Within DFT-LDA, Bi₄S₃Te₃(0 1 0) surface in #8 (6.3 Å slab) (remark: doubtful: the cell's symmetry or starting geometry may have kept it from a lower structure) is found to have a valence band maximum below the vacuum level of 4.94 eV.